## Ca2Au6Zn9 (P6/mmm)
r²SCAN results
hyperbolic bandwidth: 0.00 eV
mean interband ε″ (800–2500 nm): 33